Simulation summary

- K<sub>0.5</sub>Na<sub>0.5</sub>NbO<sub>3</sub>/CaZrO<sub>3</sub> grown on KTa<sub>0.25</sub>Nb<sub>0.75</sub>O<sub>3</sub>(001): a dielectric-dependent hybrid with spin–orbit coupling valence band discontinuity ΔE<sub>v</sub> (positive if higher in K<sub>0.5</sub>Na<sub>0.5</sub>NbO<sub>3</sub>) 0.494 eV, calculated band gap E<sub>g</sub> of K<sub>0.5</sub>Na<sub>0.5</sub>NbO<sub>3</sub> 2.956 eV, calculated band gap E<sub>g</sub> of CaZrO<sub>3</sub> 6.174 eV
- AlNi on an a-HfO<sub>2</sub> substrate: DFT-r2SCAN (remark: a learned potential made the glass; this method failed a lab check: effective work function on HfO₂) gate electrode EWF 3.797 eV
- Sn<sub>3</sub>Mo on an a-Al<sub>2</sub>O<sub>3</sub> substrate: r2SCAN with HSE06 band edges (remark: a learned potential made the glass; doubtful) p-type SBH 4.118 eV
- β-(Al<sub>0.75</sub>In<sub>0.25</sub>)<sub>2</sub>O<sub>3</sub>/β-Al<sub>0.5</sub>In<sub>0.25</sub>Ga<sub>1.25</sub>O<sub>3</sub> grown on β-Al<sub>0.5</sub>Ga<sub>1.5</sub>O<sub>3</sub>(010): a dielectric-dependent hybrid with spin–orbit coupling (remark: this method failed a lab check: barrier for holes) valence band discontinuity ΔE<sub>v</sub> (positive if higher in β-(Al0.75In0.25)2O3) -0.378 eV